MgZn2S3 [Pmn21]
functional: DFT-PBEsol
calculated energy gap: 2.3 eV

Si [Ia-3], +2% biaxial strain in the (001) plane
functional: SCC-DFTB (tight binding)
lowest optical-branch frequency at the BZ center (negative for an imaginary mode): 172.5 1/cm